At the GGA-PBEsol level, hexagonal RhMo₂C in P6₃/mmc, No. 194 shows an average volume per atom of 12.7 A^3/atom. According to GGA-PBEsol, CaAl2TiO6 in R-3 has an average volume per atom of 11.7 A^3/atom. According to r²SCAN, trigonal dititanium carbide (Ti₂C) in P3̄m1, No. 164 has a ρλ along the c-axis of 24.52 10⁻¹⁶ Ω m². At the MACE-MPA-0 (machine-learned potential) level, tetragonal BiCu₂LaO₂Se₂ in P4mm, No. 99 (+1.5% biaxial strain in (100), no Poisson relaxation) shows an elastic strain energy of 3.828 meV per atom and a mean biaxial stress (tension positive) of 2.146 GPa. According to r²SCAN, trigonal SnZr₂Ba₃O₉ in P3̄m1, No. 164 has a computed minimum direct band gap of 4.649 eV. According to r²SCAN, monoclinic Sn₃HfO₈ in Pm, No. 6 has a computed bandgap of 2.94 eV. According to PET-OMat-S (machine-learned potential), monoclinic Sc₄PAsBiSb in P2/m, No. 10 has a formation energy of -1.09 eV atom⁻¹. According to r²SCAN, GaAlAs2 in R-3m has a DOS near E_F (about ±0.2 eV) of 0.474 states/eV per atom, an avg. Fermi velocity v_F of 7.228 10⁵ m/s, a free-carrier plasma energy averaged over all directions of 6.672 eV, a free-carrier plasma energy in the ab plane of 6.425 eV, a c-axis Drude plasma frequency of 7.140 eV and a ρ_0λ averaged over transport directions of 9.795 10⁻¹⁶ Ω m².